formula & system & functional & remark & ε$_{opt}$(+2→+1) above the m-HfO$_2$ VBM [eV] & structural relaxation energy after vertical charging, q = +2 to q = +1 [eV] & mass-weighted distortion ΔQ (+2/+1) [amu^½ Å] \\
\hline
interstitial O near the interface of monoclinic HfO2(001) on amorphous SiO2 & 5.1 Å into the monoclinic HfO2 from interface 2, bonded to 3 Hf + 1 O at charge +2, bonded to 3 Hf at charge -2 & DFT-HSE06 & one site in one model; a metastable level; not converged with the cell's size; this method missed its lab check; includes rebonding & 5.67 & 4.39 & 9.3 \\